Calculated properties

PET-MAD-S 1.6 (machine-learned potential) predicts that ZrAuCu4 [F-43m] (+1.6% biaxial strain in the (111) plane, other dimensions held) has an E(ε) − E(0) of 6.585 meV atom⁻¹ and a mean in-plane stress σ∥ (positive = tensile) of 4.567 GPa.